Simulation summary

tungsten manganese boride (WMn2B4) (Immm, #71) by r2SCAN -> maximum atomic magnetic moment μ_max 2.17 μB, saturation magnetisation μ_0M_s 0.82 T, absolute value of the spin polarization at E_F 29 %, ferromagnetic stabilization energy relative to the lowest competing magnetic order 19.4 meV per magnetic atom
titanium niobium telluride (TiNb3Te6) (P6322, #182) by r2SCAN -> maximum atomic magnetic moment μ_max 1.10 μB, saturation magnetisation μ_0M_s 0.05 T, absolute value of the spin polarization at E_F 68 %, ferromagnetic stabilization energy relative to the lowest competing magnetic order 15 meV per magnetic atom
Mg-Nb-Fe-Co compound Mg3NbFeCo (F-43m, #216) by r2SCAN -> maximum atomic magnetic moment μ_max 2.62 μB, saturation magnetisation μ_0M_s 0.11 T, absolute value of the spin polarization at E_F 9 %, ferromagnetic stabilization energy relative to the lowest competing magnetic order -47 meV per magnetic atom
iridium oxide (Ir3O5) (Pmma, #51) by r2SCAN (remark: the magnetic order is undecided) -> maximum atomic magnetic moment μ_max 0.15 μB, saturation magnetisation μ_0M_s 0.01 T, absolute value of the spin polarization at E_F 5 %, ferromagnetic stabilization energy relative to the lowest competing magnetic order 0.0 meV per magnetic atom
CoBeSi (P4/nmm) by r2SCAN (remark: the magnetic order is undecided) -> maximum atomic magnetic moment μ_max 0.25 μB, saturation magnetisation μ_0M_s 0.10 T, absolute value of the spin polarization at E_F 17 %, ferromagnetic stabilization energy relative to the lowest competing magnetic order 2 meV per magnetic atom
TiMnRu2 (Fm-3m) by r2SCAN -> maximum atomic magnetic moment μ_max 3.56 μB, saturation magnetisation μ_0M_s 0.00 T, absolute value of the spin polarization at E_F 0.00 %, ferromagnetic stabilization energy relative to the lowest competing magnetic order -42.7 meV per magnetic atom
ScNbF7 (C2/m) by r2SCAN+rVV10 -> maximum atomic magnetic moment μ_max 0.52 μB, saturation magnetisation μ_0M_s 0.00 T, ferromagnetic stabilization energy relative to the lowest competing magnetic order -5 meV per magnetic atom
magnesium vanadium selenide (MgVSe2) (R-3m, #166) by r2SCAN -> maximum atomic magnetic moment μ_max 2.53 μB, saturation magnetisation μ_0M_s 0.00 T, ferromagnetic stabilization energy relative to the lowest competing magnetic order -54 meV per magnetic atom